Compound; Space group; Functional; Calculated band gap [eV]
orthorhombic Cd3Zn2S2Te3; Imm2; hybrid DFT (HSE06); 1.51